DFT results

We ran rev-vdW-DF2 on AuC₂N₃ in Cmcm (remark: doubtful) and found that its hole eff. mass (directional harmonic avg.) is 0.867 m0.